Compound, Symmetry, Theory, Remark, Heat of formation [eV/atom], measured
Cd3Sn5O8, Fmm2, rev-vdW-DF2, -, -1.21, -
Ti5SnP6, C2/m, SevenNet-0 (machine-learned potential), -, -0.96, -
CoFePtNi9, P4mm, DFT (PBE), -, -0.05, -
Pt2Pd2GeSi3, "Pm, No. 6", PET-MAD-S 1.6 (machine-learned potential), -, -0.58, -
NaGaS2, "I4/mcm, No. 140", DFT (PBEsol), -, -0.95, -
8H-carborundum, "P63mc, No. 186", revPBE, doubtful: it includes the strain energy of another functional's geometry, -0.27, "SiC (3C, F-43m): formation enthalpy -62.7 kJ/mol, or -0.325 eV/atom (298 K)"
As2Pb2O7, Fd-3m, r2SCAN+rVV10, doubtful: it includes the strain energy of another functional's geometry, -1.23, -
Pt6PbSi2, "P-62m, No. 189", optB88-vdW, doubtful: it includes the strain energy of another functional's geometry, -0.20, -
rhombohedral Bi2Te3, R-3m, DFT (LDA), doubtful: it includes the strain energy of another functional's geometry, 0.01, formation enthalpy -77.4 kJ/mol (298 K)
LaY3Al8, "C2/m, No. 12", PET-OMat-S (machine-learned potential), -, -0.53, -
Cs2Cd2Sb2SeS5, "Cm, No. 8", DFT (LDA), -, -0.72, -
PtPd2TiSi4, "Pm, No. 6", SevenNet-l3i5 (machine-learned potential), doubtful: it relaxed to a cell whose proportions differ from the given one's by over 8%, -0.56, -
Hg3S2Se, "Imm2, No. 44", revPBE+D3, -, -0.25, -
ZrSi3C2Ge2, "P3m1, No. 156", DFT (PBEsol), doubtful: it includes the strain energy of another functional's geometry, 0.04, -
rutile tungsten(IV) oxide, -, DFT (PBE), -, -1.85, "WO2 (P21/c): formation enthalpy -562.8 kJ/mol, or -1.944 eV/atom"
Al3N2P, P3m1, DFT (PBEsol), -, -0.92, -
AlB3N4, P-6m2, MACE-MPA-0 (machine-learned potential), doubtful: it includes the strain energy of another functional's geometry, -0.64, -
Zr3Si3N8, "R3, No. 146", DFT (LDA), doubtful: it includes the strain energy of another functional's geometry, -1.68, -
NiCoSi2, "P4/mmm, No. 123", DFT (r2SCAN), doubtful: it includes the strain energy of another functional's geometry, -0.27, -
Al5C3P, "P63mc, No. 186", PET-MAD-S 1.6 (machine-learned potential), -, -0.25, -
InAlN2, "I-42d, No. 122", PW91, doubtful: it includes the strain energy of another functional's geometry, -0.79, -
Ga2S2Te, "I41md, No. 109", revPBE, doubtful: it includes the strain energy of another functional's geometry, -0.56, -
Co3Te4, Fd-3m, DFT (PBE), -, -0.13, -
Ca3BiNiO6, C2/c, PBE+U, -, -2.30, -
PbSn, "R-3m, No. 166", DFT (PBEsol), -, 0.02, -
Zn2Cr2Ta2O9, C2, PBE+U, -, -2.51, -
Sn2TaSe3Te3, "P3m1, No. 156", PBE+D3(BJ), -, -0.28, -
TiMoN2, "P3m1, No. 156", DFT (PBEsol), -, -0.94, -
LuCN, C2/m, DFT (r2SCAN), -, -0.74, -
CsRb3Cr2F12, "P-4m2, No. 115", PBE+U, -, -2.98, -
Sn5Ge4C, "R3m, No. 160", DFT (PBE), -, 0.34, -
Au2AgIn, "Pmm2, No. 25", revTPSS, doubtful: it includes the strain energy of another functional's geometry, -0.13, -